Calculated properties

r2SCAN predicts that the (112) face of LaIrIn2 (Cmcm, orthorhombic) has a work function of 3.74 eV.